r2SCAN with HSE06 band edges gives interstitial H in Na4CdU3N8 (R-3m) a number of unpaired electrons in the +1 charge state of 0.00, a number of unpaired electrons in the 0 charge state of 1 and a number of unpaired electrons in the -1 charge state of 0.00. r2SCAN with HSE06 band edges predicts that a tantalum-on-magnesium antisite in trirutile-type Ta2MgO6 (remark: further charges may be stable) has a ZPL for capture of a valence-band hole (initial charge state +2) of 3.58 eV, a Franck–Condon shift for hole capture at charge +2 of 1.10 eV, a ⟨ħω⟩ (h⁺ capture, initial q = +2) of 77 meV, a lower-bound Huang-Rhys factor for capture of a hole by the defect with charge +2 of 14.2, a classical barrier for nonradiative hole capture in charge state +2 of 1.40 eV and a luminescence band maximum for radiative capture of a hole by the defect with charge +2 of 2.48 eV. HSE06 predicts that Li on Be's site next to a vacancy of O in wurtzite BeO (P63mc) (remark: Li_Be–v_O(-3) is lower with its parts further apart) has an E_bind (positive if bound) for (Li_Be–Vac_O)[3-] formed from Li_Be[-] + Vac_O[2-] of -1.01 eV. r2SCAN+rVV10 gives a neutral Te vacancy in CuZn2GaTe4 (I-42m) (Te-rich) an E_f of 3.0 eV. r2SCAN+rVV10 gives orthorhombic IrLaCa2 (Cmcm, orthorhombic) a formation energy from the elements of -0.4 eV/atom. HSE06 gives hydrogen in an interstitial position in tetragonal In2Te3 (I41md, tetragonal) a (-/+) CTL above the VBM of 1.17 eV and a (-/+) CTL below the CBM of 0.74 eV. r2SCAN+rVV10 with HSE06 band edges predicts that substitutional fluorine on the selenium site in monoclinic ordered Mg0.5Cd0.5Te0.75Se0.25 (C2, monoclinic) (in the growth that favours it most) has an energy of formation for net charge +1 with the electron chemical potential at the VBM of -0.04 eV and an energy of formation for net charge -1 with the electron chemical potential at the VBM of 3.10 eV. HSE06 gives a monoclinic Cs3NpO4(OH)2·3H2O(100) slab (C2/c, monoclinic) (top layer half a layer of CsO, then H, from the bulk band edges) a conduction band minimum below the vacuum level of 2.3 eV. r2SCAN with HSE06 band edges predicts that a germanium vacancy defect in tetragonal BeZnGe2N4 (I-4, tetragonal) (site 2d at 0 0.5 0.75) (remark: further charges may be stable) has an E_ZPL (electron capture, initial charge +1) of 2.05 eV, a reorganisation energy λ for electron capture by a centre of charge +1 of 0.88 eV, an average phonon energy ⟨ħω⟩ for electron trapping at a defect of charge +1 of 72 meV, a lower limit of the Huang-Rhys parameter for electron capture at q = +1 of 12.1, a configuration-coordinate crossing-point barrier for electron capture by the +1 charge state of 0.39 eV and a vertical emission energy for radiative electron capture by the +1 state of 1.17 eV. r²SCAN gives the (100) surface of SrPdGe3 (I4mm) (ending in SrPdGe3 over SrPdGe3) an electron work function of 3.8 eV. r²SCAN predicts that the (001) surface of HgAl2S4 (I-4) (ending in half a plane of Al over 2 S, from the bulk band edges) has a conduction band minimum below the vacuum level of 5.1 eV. r²SCAN gives hexagonal ordered Hf0.75Zr0.25N (P63/mmc, hexagonal) a N(E_F) including spin-orbit coupling of 0.20 per eV per atom and a cohesive energy with SOC of 7.26 eV/atom. HSE06 predicts that a nitrogen-on-bromine antisite in tetragonal ThNBr (P4/nmm, tetragonal) (remark: further charges may be stable) has a (0/+) CTL above the VBM of 1.34 eV, a (0/+) CTL below the CBM of 2.29 eV, a (2-/0) CTL above the VBM of 2.56 eV and a (2-/0) CTL below the CBM of 1.06 eV. r²SCAN gives a tetragonal Co2LaB2(001) slab (I4/mmm, tetragonal) (top layer half a layer of La, then B) a surface energy γ of 1.6 J/m^2. HSE06 gives substitutional zirconium on the lanthanum site in hexagonal CuLa3SiS7 (P63, hexagonal) (remark: further charges may be stable) a (0/+) CTL above the VBM of 2.01 eV and a (0/+) CTL below the CBM of 0.66 eV. HSE06 predicts that a random alloy of CdS0.5Te0.5 (P63mc) has a calculated energy gap including spin-orbit interaction of 1.31 eV, a calculated bowing parameter b of the energy gap of 1.64 eV and a band gap bowing with SOC of 1.89 eV.